Simulation summary

Crystal	Symmetry	measured	Functional	Result
C6H6AgNO4	P2_1/c	-	r²SCAN+rVV10 shifted to the HSE06 gap	index of refraction at 589 nm along a principal axis tilted 28° from a 1.62; refractive index (589 nm, 25° from c) 2.00; refractive index for 589 nm light polarised parallel to the b-axis 2.18
Sr5FeTi4O15	C2/m	-	r²SCAN+U shifted to the HSE06 gap	index of refraction at 589 nm along a principal axis tilted 31° from b 2.45; refractive index (589 nm, 46° from c) 2.45; index of refraction at 589 nm along a principal axis tilted 21° from a 2.74
Mg2AuInSe4	I-42m	-	r²SCAN+rVV10 shifted to the HSE06 gap	no(589 nm) 2.82; index of refraction along c at a wavelength of 589 nm 2.72
K4GeO4 (potassium orthogermanate)	P-1	-	r²SCAN shifted to the HSE06 gap	refractive index (589 nm, 20° from c) 1.63; index of refraction at 589 nm along a principal axis tilted 20° from b 1.63; index of refraction at 589 nm along a principal axis tilted 41° from a 1.64
Li4Br3F	Pmn2_1	-	r²SCAN shifted to the HSE06 gap	n (E ∥ a, λ = 589 nm) 1.67; refractive index for 589 nm light polarised parallel to the b-axis 1.68; index of refraction along c at a wavelength of 589 nm 1.69
CsNa2Au3Sb2	R-3m	-	r²SCAN+rVV10 shifted to the HSE06 gap	no(589 nm) 4.13; index of refraction along c at a wavelength of 589 nm 4.18
Zn3(OH)2F4	Pnnm	-	r²SCAN shifted to the HSE06 gap	n (E ∥ a, λ = 589 nm) 1.57; refractive index for 589 nm light polarised parallel to the b-axis 1.59; index of refraction along c at a wavelength of 589 nm 1.58
CsCdAuSe2	Cmme	-	r²SCAN+rVV10 shifted to the HSE06 gap	n (E ∥ a, λ = 589 nm) 2.49; refractive index for 589 nm light polarised parallel to the b-axis 2.50; index of refraction along c at a wavelength of 589 nm 2.54
TlMnGaF6	P312	-	r²SCAN+U shifted to the HSE06 gap	no(589 nm) 1.55; index of refraction along c at a wavelength of 589 nm 1.54
Nd2Mo2O7	I4_1/a	-	r²SCAN+U shifted to the HSE06 gap	no(589 nm) 2.34; index of refraction along c at a wavelength of 589 nm 2.38
C10H14BrN3O2	Cc	-	r²SCAN+rVV10 shifted to the HSE06 gap	refractive index (589 nm, 38° from c) 1.57; refractive index for 589 nm light polarised parallel to the b-axis 1.88; index of refraction at 589 nm along a principal axis tilted 19° from a 2.13
CaBeF4 (calcium tetrafluoroberyllate)	I4_1/amd	refractive index 1.393 (at 589 nm, greatest principal value)	r²SCAN shifted to the HSE06 gap	no(589 nm) 1.40; index of refraction along c at a wavelength of 589 nm 1.42